First-principles data

The (110) surface of Fe2MnSn (Cmcm) was studied in DFT (r2SCAN), where its specific surface energy equals 1.16 J m-2.
Within DFT (r2SCAN), MnSr₂OS₃ (#2) is found to have a maximum local magnetic moment of 4.15 Bohr magnetons, a magnetization of 0.00 T and an energy of the lowest non-ferromagnetic order relative to the ferromagnetic state of -70 meV per magnetic atom.
IrGa₂O₅ (#14) was studied in DFT (r2SCAN) (remark: the magnetic order is undecided), where its magnetic moment per atom equals 0.03 Bohr magnetons per atom.
MnScSi(21-30) surface (#189) was studied in DFT (r2SCAN), where its specific surface energy equals 1.82 J m-2.